Compound & Space group & Case & Functional & Separation of the silicon–carbon neighbours most extended by the load at 27.5% applied tensile strain [Å] & Separation of the silicon–carbon neighbours most extended by the load at 30% applied tensile strain [Å] & Separation of the silicon–carbon neighbours most extended by the load at 32.5% applied tensile strain [Å] & Separation of the silicon–carbon neighbours most extended by the load at 35% applied tensile strain [Å] & Separation of the silicon–carbon neighbours most extended by the load at 37.5% applied tensile strain [Å] \\
\hline
SiC & P63mc, hexagonal & 6H, tensile loading ∥ [2-1-10], uniaxial stress state & DFT-r2SCAN & 2.180 & 2.208 & 2.234 & 2.261 & 2.290 \\